DFT results

ordered Hf0.5Zr0.5O2 (P-1), Ti_Hf center, chemically ordered alloy / hybrid DFT (HSE06) (remark: less sure for a partly filled d or f shell; a charge may not be stable; the host's gap may be too narrow; this method missed its lab check) / transition level above valence band (-1/-2): 5.19 eV / transition level below conduction band (-1/-2): 0.26 eV
m-zirconium dioxide, Te_O center, 4-fold Zr-coordinated O site, mean distance 2.21 Å, total magnetic moment 0 μB for q = +6 and 1 μB for q = +5 / DFT (r2SCAN) (remark: it has rearranged away from the named sites; one charge is never the lowest (negative U); an unsure charge correction; this method missed its lab check) / transition level above valence band (+6/+5): 0.92 eV / transition level below conduction band (+6/+5): 3.23 eV
beta-silicon carbide, V_C-P_Si, lowest-energy configuration for each charge state / hybrid DFT (HSE06) (remark: not checked against measurements) / transition level above valence band (+2/+1): 1.07 eV / pressure coefficient of the transition level's height above the valence band (+2/+1): -4 meV/GPa / pressure coefficient of the transition level's depth below the conduction band (+2/+1): 2 meV/GPa
2H-WS2 (P63/mmc), Ti on W's site / hybrid DFT (HSE06) (remark: less sure for a partly filled d or f shell; this method missed its lab check) / transition level above valence band (0/-1): 0.24 eV / transition level below conduction band (0/-1): 1.35 eV / transition level above valence band (-1/-2): 0.81 eV / transition level below conduction band (-1/-2): 0.78 eV
hexagonal gallium(III) nitride, Ar_i center / DD-RSH-CAM (remark: the carriers may be the host's own; a lower state may be missing; this method missed its lab check) / transition level above valence band (+2/+1): 0.97 eV / transition level below conduction band (+2/+1): 2.66 eV / transition level above valence band (+1/0): 1.82 eV / transition level below conduction band (+1/0): 1.81 eV
B-site Na substitutional in a freestanding hexagonal BN sheet / r2SCAN+rVV10 + SOC (remark: such values missed their lab check) / transition level above valence band (+1/0): -0.49 eV / transition level relative to the vacuum level (+1/0): -6.53 eV / transition level above valence band (0/-1): 2.82 eV / transition level relative to the vacuum level (0/-1): -3.22 eV / transition level above valence band (-1/-2): 5.08 eV / transition level relative to the vacuum level (-1/-2): -0.96 eV
diamond cubic silicon (Fd-3m), F_i-Au_Si, total spin moment of 1 μB in the +1 charge state and 2 μB in the 0 charge state / DFT (r2SCAN) (remark: it has rearranged away from the named sites; the spin is unsure; this method missed its lab check) / transition level above valence band (+1/0): 0.20 eV / transition level below conduction band (+1/0): 0.57 eV
rhombohedral yttrium oxyfluoride (R-3m), Sn_Y center / G0W0@r2SCAN + r2SCAN relaxation energies (remark: the host's gap may be too narrow; not converged with the cell's size; not checked against measurements) / transition level above valence band (+1/-1): 4.02 eV